| Crystal | Symmetry | Case | Method | Remark | Result |
|---|---|---|---|---|---|
| tetragonal RhBi4 | P4/nbm | (110) surface plane, 13.3 Å thick layer | LDA | doubtful | density of states within about 0.2 eV of the Fermi level 0.504 states/eV per atom |
| tetragonal CaCu2Al2 | P4/nmm | - | r2SCAN+rVV10 | doubtful | density of states within about 0.2 eV of the Fermi level 0.408 states/eV per atom |
| tetragonal RhAu8 | I4/mmm | - | GGA-PBEsol | - | density of states within about 0.2 eV of the Fermi level 0.507 states/eV per atom; shear modulus (Hill average) 21.87 GPa; Young's modulus (Hill average) 63.10 GPa; elastic constant C11 233.1 GPa; elastic constant C12 148.3 GPa; elastic constant C13 173.6 GPa |
| orthorhombic HfCoGe | Pnma | (100) surface plane, 16.0 Å thick layer | TM | - | density of states within about 0.2 eV of the Fermi level 0.712 states/eV per atom |
| orthorhombic LuPd2Si | Pnma | (100) surface plane, 10.7 Å thick layer | r2SCAN+D3(BJ)-ATM | - | density of states within about 0.2 eV of the Fermi level 0.483 states/eV per atom |
| tetragonal CaGa3Al | I4mm | (100) surface plane, 6.5 Å thick layer | GGA-PBEsol | - | density of states within about 0.2 eV of the Fermi level 0.517 states/eV per atom |
| tetragonal IrRh4Al5 | P4/mmm | (101) surface plane, 11.7 Å thick layer | GGA-PBEsol | - | density of states within about 0.2 eV of the Fermi level 0.411 states/eV per atom |
| BaIn3Bi | - | (100) film, about 7 Å thick, with aluminum in place of the outermost indium | SOGGA | doubtful | density of states within about 0.2 eV of the Fermi level 0.728 states/eV per atom |
| tetragonal TaNb6 | I4/mmm | (100) surface plane, 4.9 Å thick layer | r²SCAN | - | density of states within about 0.2 eV of the Fermi level 0.858 states/eV per atom |
| CoPdNi2 | I-4m2 | (100) surface, 7.1 Å film | HSE06 | doubtful: the cells may be in different spin or electronic states, so their differences needn't come from the stated change | density of states within about 0.2 eV of the Fermi level 0.257 states/eV per atom; spin polarisation near the Fermi level -28.40 %; largest spin moment on one atom 2.350 μB |
| tetragonal MgCo5Ga4 | P4/mmm | (110) surface plane, 8.1 Å thick layer | GGA-PBEsol | - | density of states within about 0.2 eV of the Fermi level 1.062 states/eV per atom; spin polarisation near the Fermi level -49.15 % |
| Ta5Pt | C2/m | (110) surface, 6.3 Å film | BEEF-vdW | - | density of states within about 0.2 eV of the Fermi level 0.881 states/eV per atom |